Computed values

compound	system	functional	Cl-Ca distance at the transition state (a bond that the reaction forms) [Å]	H-F distance at the transition state (a bond that the reaction forms) [Å]	H-Cl distance at the transition state (a bond that the reaction breaks) [Å]	F-Ca distance at the transition state (a bond that the reaction breaks) [Å]	lower bound on the transition state's imaginary frequency [cm-1]
CaF$_2$(111)	ligand transfer F* + HCl → Cl* + HF, which hands Cl to a top Ca atom (originally bonded to 7 F), 1.52 nm² cell	r2SCAN+rVV10	3.46	1.05	1.65	2.82	67